First-principles data

With GGA-PBEsol, we obtain for HgPbS2 (space group P-4m2) (remark: doubtful) a hole conductivity effective mass (directional harmonic mean) of 1.000 m_e. Calculations on Ta2O5 (space group C2/m) with GGA-PBEsol yield an optical absorption threshold at 10 per micron of 3.754 eV, a spectral reflectance at 589 nm of 12.97 %, a real part of the complex refractive index at 589 nm of 2.126, an optical extinction coefficient at a wavelength of 589 nm of 0.000 and a real part of the complex refractive index at 193 nm of 1.924. When Ta2O5 (phase not stated) is measured, the refractive index is 2.24 (single crystal, at 514.5 nm).